First-principles data

When Ba₂MnO₄ (100) (I4/mmm) (9.8-Å-thick slab) is calculated with PBEsol (remark: not the ground state), the DOS within ~0.2 eV of E_F is 0.313 states/eV per atom, the spin polarisation near the Fermi level is 99.69 % and the largest local spin magnetic moment μ_spin is 2.692 μB. We ran LDA on the (100) surface of Ni3Cu2Ga (Cmmm) (3.7 Å film) and found that its electron work function is 5.00 eV. We ran HSE12s on a film, in (100) orientation, of cobalt distannide (roughly 13 Å in thickness, outermost Sn sites occupied by Sc) and found that its calculated bandgap is 0.00 eV. When CsRb₃Cd₂Sn₂ (Pm) is calculated with r2SCAN, the E_f is -0.29 eV/atom. When the Pb(Bi) defect in AgBiF₄ (I4₁md) (1 in every 4 substituted) is calculated with r2SCAN, the cell parameter a is 7.608 Å, the cell length c is 7.436 Å, the average bond length at the dopant site (6 nearest neighbors) is 2.452 Å and the volume change per atom is -2.032 %. When Nb₂Se₃Te (P-6m2) is calculated with EV93, the DOS within ~0.4 eV of E_F is 0.789 states/eV per atom. When the neutral V(N) defect (2-fold site) in HPN₂ (P2₁2₁2₁) (32 atoms/cell) is calculated with BLYP, the M_tot per cell is 1 μB and the largest local spin magnetic moment μ_spin is 0.206 μB. We ran HSEsol on a neutral W-on-Rh antisite (next to 12 Rh) in WRh7 (Fm-3m) (32-atom cell) and found that its DOS within ~0.4 eV of E_F is 0.575 states/eV per atom. We ran EAM (force field) on Cu₈Au (Immm) and found that its cell volume per atom is 12.5 Å³ per atom. We ran r2SCAN on the I(Se) defect in Ba₄BiSe₂ (I4₁/amd) (1 in every 8 substituted) and found that its substitutional energy is 1.41 eV. When NiAgAl₂ (P4/mmm) is calculated with LDA, the DOS within ~0.4 eV of E_F is 0.272 states/eV per atom. We ran LDA on the Ag(Zn) defect in CePd₂Zn₃ (P6/mmm) (1 in every 18 substituted) and found that its DOS within ~0.4 eV of E_F is 1.940 states/eV per atom, its spin polarisation near the Fermi level is 40.18 %, its M_tot per cell is 4.406 μB and its largest local spin magnetic moment μ_spin is 0.601 μB. We ran r2SCAN on the neutral V(Co) defect in Nb₂Co₃Cu (R-3m) (24 atoms/cell) and found that its average displacement of first-nearest-neighbor atoms away from the defect site is -0.092 Å and its maximum host-atom displacement is 0.114 Å. When CoIrPt4Al8 (C2/m) is calculated with r2SCAN, the cell volume per atom is 14.9 Å³ per atom. When TiMo₂NbTe₈ (Pmm2) is calculated with mBEEF (remark: doubtful: it includes the strain energy of another functional's geometry), the E_f is -0.38 eV/atom. We ran r2SCAN on CuIn₅ (100) (I4/mcm) (3.5-Å-thick slab) and found that its electron work function is 4.06 eV.